Calculated properties

| Compound | Case | Theory | Remark | Result |
|---|---|---|---|---|
| the bcc Mo(110) / 7 atomic planes of N-terminated rock-salt TaN(111) / bcc Mo(110) junction | listed from the bottom up, matched at 6:5:6 surface cells, strained by up to 0.9%, each crystal's close-packed rows turned from the last one's by 19° then 19° | r2SCAN | this method missed its lab check; an idealized interface | work of adhesion Wad between the bottom Mo layer and the TaN 2.50 J/m^2 |
| the C11b MoSi2(110) / 1 atomic plane of rock-salt TiN(001) / C11b MoSi2(110) junction | listed from the bottom up, matched at 6:12:6 surface cells, strained by up to 2.5%, each crystal's close-packed rows turned from the last one's by 3° then 3° | PBEsol | the same calculation in r2SCAN missed its lab check; an idealized interface; a layer is distorted or partly rebuilt | Wad at the lower MoSi2/TiN interface 2.19 J/m^2 |
| Rh2Si-terminated MnP-type RhSi(101) / 7 atomic planes of N-terminated rock-salt TiN(111) / Rh2Si-terminated MnP-type RhSi(101) junction | written from the bottom layer up, lattice-matched with 4:14:4 surface cells, strains up to 3.8%, close-packed rows misoriented by 8° at the lower interface and 8° at the upper, upper lead in the same crystal orientation as the lower | RPBE | the same calculation in r2SCAN missed its lab check; an idealized interface; a lower structure may exist | Wad at the lower RhSi/TiN interface 1.27 J/m^2 |
| the Si-terminated fluorite CoSi2(111) / 4 atomic planes of hcp Ti(0001) / Si-terminated fluorite CoSi2(111) junction | listed from the bottom up, matched at 7:12:7 surface cells, strained by up to 1.5%, each crystal's close-packed rows turned from the last one's by 11° then 11°, the two leads aligned | r2SCAN | this method missed its lab check; an idealized interface; a layer is distorted or partly rebuilt | work of adhesion (between the lower CoSi2 and the Ti) 3.95 J/m²; adhesion energy Wad between the Ti film and the top CoSi2 4.02 J/m^2 |